r2SCAN run on sodium interstitial in amorphous GeSe, net charge +1, mean of per-cell minimum-energy sites (remark: this method missed its lab check; a learned potential made the glass) finished: first-neighbour distance of the Na atom = 2.86 Å
r2SCAN run on Te1 Zn1 (F-43m), interstitial Na at the perfect screw dislocation, 1/2⟨110⟩ Burgers vector, ⟨110⟩ line direction, most stable core configuration found, defect spacing 17.3 Å along the line finished: dNN(Na) at the dislocation core, q = +1 = 2.93 Å, Löwdin atomic charge of Na at the dislocation core (defect charge state +1) = 0.58 e, distance of the lowest-energy site from the dislocation core centre, charge state +1 = 4.9 Å, excess Voronoi volume of its most stable site in the clean dislocation core, for charge state +1 = -0.1 %